{"compound": "NbZr2Hf2C3N2", "space_group": "No. 44", "system": "under biaxial strain of -3% in the (100) plane", "method": "PBEsol", "density of states within about 0.2 eV of the Fermi energy [states/eV per atom]": 0.250, "energy difference ΔE with respect to the unstrained lattice [meV atom⁻¹]": 41.73, "mean in-plane stress (negative in compression) [GPa]": -19.63}
{"compound": "NiY2SiS6", "space_group": "No. 123", "method": "PW91", "density of states within about 0.2 eV of the Fermi energy [states/eV per atom]": 0.353}
{"compound": "NiPtSi2", "space_group": "No. 31", "system": "under an applied pressure of 6 GPa", "method": "PBEsol", "density of states within about 0.2 eV of the Fermi energy [states/eV per atom]": 0.267}
{"compound": "Fe2SeTe", "space_group": "No. 187", "method": "PBEsol", "density of states within about 0.2 eV of the Fermi energy [states/eV per atom]": 0.988, "spin polarization near E_F [%]": -23.20, "highest spin magnetic moment among all atomic sites [μB]": 1.670}
{"compound": "Al3Cu2Rh", "space_group": "No. 42", "system": "under an applied pressure of 5 GPa", "method": "PBE", "density of states within about 0.2 eV of the Fermi energy [states/eV per atom]": 0.360}
{"compound": "MoTiN", "space_group": "No. 109", "system": "uniaxial strain ∥ [100]: -1.2%", "method": "PBEsol", "density of states within about 0.2 eV of the Fermi energy [states/eV per atom]": 0.819, "energy difference ΔE with respect to the unstrained lattice [meV atom⁻¹]": 1.694, "tension-positive uniaxial stress [GPa]": -3.418}
{"compound": "AgCu2AuSn2", "space_group": "I4mm", "method": "WC", "density of states within about 0.2 eV of the Fermi energy [states/eV per atom]": 0.316}
{"compound": "NiMnNa2O4", "space_group": "No. 119", "system": "under biaxial strain of -2.4% in the (100) plane", "method": "PBE", "density of states within about 0.2 eV of the Fermi energy [states/eV per atom]": 0.255, "spin polarization near E_F [%]": 24.97, "highest spin magnetic moment among all atomic sites [μB]": 3.323}
{"compound": "NbTaTiC3", "space_group": "No. 156", "system": "under biaxial strain of +2.25% in the (10-10) plane", "method": "optB86b-vdW", "density of states within about 0.2 eV of the Fermi energy [states/eV per atom]": 0.328}
{"compound": "Nb2ZrCN2", "space_group": "No. 139", "system": "under biaxial strain of +3% in the (110) plane", "method": "PW91", "density of states within about 0.2 eV of the Fermi energy [states/eV per atom]": 0.432}
{"compound": "Ni2LaGe2", "space_group": "No. 139", "method": "r2SCAN+rVV10", "density of states within about 0.2 eV of the Fermi energy [states/eV per atom]": 0.734}
{"compound": "Zr2TiPtSi4", "space_group": "Pm", "system": "+1% biaxial strain in the (100) plane", "method": "PBE", "density of states within about 0.2 eV of the Fermi energy [states/eV per atom]": 0.496, "energy difference ΔE with respect to the unstrained lattice [meV atom⁻¹]": 1.773, "mean in-plane stress (negative in compression) [GPa]": 1.563}